First-principles data

SbAs (No. 160) was studied in r2SCAN+rVV10, where its electrons per atom (filled shells, Sb 5s) equals 1.8, its band centre from the Fermi level (filled shells, Sb 5s) equals -9.35 eV, its electrons per atom (filled shells, Sb 5p) equals 2.9, its band centre from the Fermi level (filled shells, Sb 5p) equals -3.87 eV, its electrons per atom (filled shells, As 4s) equals 1.8 and its band centre from the Fermi level (filled shells, As 4s) equals -11.18 eV.

La3ScGa2 (No. 72) was studied in r2SCAN meta-GGA, where its electrons per atom (filled shells, Ga 4s) equals 1.2, its band centre from the Fermi level (filled shells, Ga 4s) equals -5.84 eV, its electrons per atom (filled shells, Ga 4p) equals 2.3 and its band centre from the Fermi level (filled shells, Ga 4p) equals -1.25 eV.

Within r2SCAN meta-GGA, CsRuInH6 (P312) is found to have an electrons per atom (filled shells, Cs 5p) of 6.0, a band centre from the valence band top (filled shells, Cs 5p) of -8.64 eV, an electrons per atom (filled shells, Ru 4d) of 7.5, a band centre from the valence band top (filled shells, Ru 4d) of -1.37 eV, an electrons per atom (filled shells, In 5s) of 1.0 and a band centre from the valence band top (filled shells, In 5s) of -5.10 eV.

Within r2SCAN meta-GGA, PdPt2Zn3 (No. 123) is found to have an electrons per atom (filled shells, Pd 4d) of 9.6, a band centre from the Fermi level (filled shells, Pd 4d) of -3.19 eV, an electrons per atom (filled shells, Pt 5d) of 9.3, a band centre from the Fermi level (filled shells, Pt 5d) of -3.46 eV, an electrons per atom (filled shells, Zn 3d) of 10 and a band centre from the Fermi level (filled shells, Zn 3d) of -7.44 eV.

Within r2SCAN meta-GGA, ScNi2Sb2 (No. 129) is found to have an electrons per atom (filled shells, Sb 5p) of 3.7 and a band centre from the Fermi level (filled shells, Sb 5p) of -4.21 eV.

Ta2MoAu (P4/mmm) was studied in r2SCAN meta-GGA, where its electrons per atom (filled shells, Ta 5d) equals 3.9, its band centre from the Fermi level (filled shells, Ta 5d) equals -2.56 eV, its electrons per atom (filled shells, Mo 4d) equals 5.4, its band centre from the Fermi level (filled shells, Mo 4d) equals -2.48 eV, its electrons per atom (filled shells, Au 5d) equals 9.4 and its band centre from the Fermi level (filled shells, Au 5d) equals -5.58 eV.

Within r2SCAN+rVV10, CaIn2Bi2 (No. 63) is found to have an electrons per atom (filled shells, In 5s) of 1.4, a band centre from the Fermi level (filled shells, In 5s) of -4.53 eV, an electrons per atom (filled shells, In 5p) of 1.7, an electrons per atom (filled shells, Bi 6s) of 1.8, a band centre from the Fermi level (filled shells, Bi 6s) of -10.77 eV and an electrons per atom (filled shells, Bi 6p) of 3.6.

MgNb4O10 (P1) was studied in r2SCAN meta-GGA, where its electrons per atom (filled shells, Nb 4d) equals 2.7, its band centre from the valence band top (filled shells, Nb 4d) equals -5.51 eV, its electrons per atom (filled shells, O 2p) equals 4.9 and its band centre from the valence band top (filled shells, O 2p) equals -4.96 eV.

Within r2SCAN meta-GGA, LaFeNi2 (No. 166) is found to have an electrons per atom (filled shells, La 5d) of 2.3, a band centre from the Fermi level (filled shells, La 5d) of -2.28 eV, an electrons per atom (filled shells, La 4f) of 0.2, a band centre from the Fermi level (filled shells, La 4f) of -1.75 eV, an electrons per atom (filled shells, Fe 3d) of 6.6 and a band centre from the Fermi level (filled shells, Fe 3d) of -2.93 eV.

Within r2SCAN meta-GGA, Ba2AgSn3 (No. 69) is found to have an electrons per atom (filled shells, Ba 5p) of 6.0, a band centre from the Fermi level (filled shells, Ba 5p) of -14.05 eV, an electrons per atom (filled shells, Ag 4d) of 9.8, a band centre from the Fermi level (filled shells, Ag 4d) of -5.08 eV, an electrons per atom (filled shells, Sn 5s) of 1.5 and a band centre from the Fermi level (filled shells, Sn 5s) of -7.48 eV.

ScZr6Zn2 (No. 12) was studied in r2SCAN meta-GGA, where its electrons per atom (filled shells, Sc 3d) equals 2.0, its band centre from the Fermi level (filled shells, Sc 3d) equals -1.28 eV, its electrons per atom (filled shells, Zr 4d) equals 3.2, its band centre from the Fermi level (filled shells, Zr 4d) equals -1.49 eV, its electrons per atom (filled shells, Zn 3d) equals 9.9 and its band centre from the Fermi level (filled shells, Zn 3d) equals -7.34 eV.

Within r2SCAN meta-GGA, V2W4Al3C3 (No. 15) is found to have an electrons per atom (filled shells, V 3d) of 3.9, a band centre from the Fermi level (filled shells, V 3d) of -2.77 eV, an electrons per atom (filled shells, W 5d) of 5.0, a band centre from the Fermi level (filled shells, W 5d) of -3.95 eV, an electrons per atom (filled shells, Al 3p) of 2.3 and a band centre from the Fermi level (filled shells, Al 3p) of -4.08 eV.

Cr3FeNi12 (No. 123) was studied in r2SCAN meta-GGA, where its electrons per atom (filled shells, Cr 3d) equals 5.1, its band centre from the Fermi level (filled shells, Cr 3d) equals -2.24 eV, its electrons per atom (filled shells, Fe 3d) equals 6.6, its band centre from the Fermi level (filled shells, Fe 3d) equals -3.74 eV, its electrons per atom (filled shells, Ni 3d) equals 8.8 and its band centre from the Fermi level (filled shells, Ni 3d) equals -2.23 eV.

Within r2SCAN+rVV10, BaCuAs (No. 109) is found to have an electrons per atom (filled shells, Ba 5p) of 6.0, a band centre from the valence band top (filled shells, Ba 5p) of -13.23 eV, an electrons per atom (filled shells, Cu 3d) of 9.8, a band centre from the valence band top (filled shells, Cu 3d) of -2.68 eV, an electrons per atom (filled shells, As 4s) of 1.8 and a band centre from the valence band top (filled shells, As 4s) of -10.17 eV.

Within r2SCAN meta-GGA, La3Ir4P4 (No. 71) is found to have an electrons per atom (filled shells, La 5d) of 2.2, a band centre from the Fermi level (filled shells, La 5d) of -3.26 eV, an electrons per atom (filled shells, La 4f) of 0.2, a band centre from the Fermi level (filled shells, La 4f) of -2.13 eV, an electrons per atom (filled shells, Ir 5d) of 7.9 and a band centre from the Fermi level (filled shells, Ir 5d) of -3.28 eV.

Hf3Zr3IrBi2 (P-62m) was studied in r2SCAN meta-GGA, where its electrons per atom (filled shells, Bi 6s) equals 1.6, its band centre from the Fermi level (filled shells, Bi 6s) equals -11.88 eV, its electrons per atom (filled shells, Bi 6p) equals 3.6 and its band centre from the Fermi level (filled shells, Bi 6p) equals -3.65 eV.